Simulation summary

a free-standing (001) film of 6 cation layers cut from polar orthorhombic (Pca21) HfO2, polar axis c, with 1 × (F⁻ added on the positive face and O replaced by F on the negative face) per 26 Å² cell by one-shot HSE06 on r2SCAN+rVV10 orbitals and geometries (remark: not checked against measurements; the k-mesh can miss a band edge) → ionization energy at the positive polar face 7.19 eV, ionization energy (IE) at the face with negative polarization charge 8.17 eV, Eea (positively polarised face) 2.01 eV, Eea (negatively polarised face) 2.99 eV, computed E_gap (counting any surface states) 5.18 eV
vacuum-separated ZrO2 (-101) slab containing 8 cation layers and constructed from the monoclinic structure (space group P21/c), 3 × (O → NH) per face per cell, cell area 35 Å² by one-shot HSE06 on r2SCAN+rVV10 orbitals and geometries (remark: not checked against measurements; sensitive to the arrangement of H; the k-mesh can miss a band edge) → ionisation potential averaged over the two faces 5.45 eV, electron affinity averaged over both surfaces 0.71 eV, computed E_gap (counting any surface states) 4.74 eV